{"formula": "NaCl-type lanthanum monosulfide", "xc": "PBEsol", "unit-cell edge length a [angstrom]": 5.803, "volumetric mass density [g/cm3]": 5.811, "mean nearest-neighbour distance [angstrom]": 2.901, "observed": "a = 5.854 Å (cubic), density = 5.75 g/cm³ (cubic)"}
{"formula": "SiO2 (silica)", "sg": "P1", "xc": "PBEsol", "unit-cell edge length a [angstrom]": 4.938, "length of lattice vector b [angstrom]": 7.110, "cell parameter along the c axis [angstrom]": 7.120, "volumetric mass density [g/cm3]": 1.927, "mean nearest-neighbour distance [angstrom]": 1.622, "shortest Si–X distance (X any atom) [angstrom]": 1.611, "observed": "density = 2.281 g/cm³ (α-tridymite, triclinic (pseudo-orthorhombic))"}